First-principles data

rev-vdW-DF2 predicts that the reaction Ru(C2H4)Cp(CO)2* → RuCp(CO)2* + C2H4* on Ru(10-15) (remark: the saddle is mainly another motion than the bond's breaking) has a d<sub>TS</sub>(Ru-C), breaking bond of 2.53 Å, an abs(ν<sub>imag</sub>) at the TS, rigid slab of 65 1/cm, a net Bader charge of the adsorbate at the transition state of -1.41 e and a ZPE(TS) − ZPE(reactant state) of -0.01 eV.
rev-vdW-DF2 gives the reaction Ru(acac)2(CO)2* → Ru(acac)2(CO)* + CO* on Al-terminated RuAl(100) (acac: acetylacetonate) (remark: the barrier may be far too high, as the path may not begin at the reactant's lowest pose) a d<sub>TS</sub>(Ru-C), breaking bond of 2.56 Å, an abs(ν<sub>imag</sub>) at the TS, rigid slab of 141 1/cm, a net Bader charge of the adsorbate at the transition state of -3.52 e and a ZPE(TS) − ZPE(reactant state) of -0.11 eV.
rev-vdW-DF2 gives the reaction Ru(Cp)* → Ru* + (Cp)* on Ru/Si-terminated CsCl-type RuSi(110) a d<sub>TS</sub>(Ru-C), breaking bond of 2.81 Å, an abs(ν<sub>imag</sub>) at the TS, rigid slab of 53 1/cm, a net Bader charge of the adsorbate at the transition state of -0.86 e and a ZPE(TS) − ZPE(reactant state) of -0.08 eV.